compound	symmetry	theory	enthalpy of formation [eV/atom]
Cd₄S₃Se	I4/mmm, No. 139	MS-PBEl	-0.44
Pb₄CdS₅	R-3m, No. 166	DFT (PBEsol)	-0.55
CuPt	P4/nmm, No. 129	PET-OMat-S (machine-learned potential)	-0.10
CsHg₂GaSe₄	I222, No. 23	TM	-0.59
Sc6SiGeC2	Fm-3m	DFT (r2SCAN)	-0.86
CaBi₂SnO₆	R3, No. 146	DFT (PBEsol)	-1.78
InGaAs₂	R-3m, No. 166	PET-OMat-S (machine-learned potential)	-0.14
Y₄ZrAl₅	P4/mmm, No. 123	hybrid DFT (HSE06)	-0.46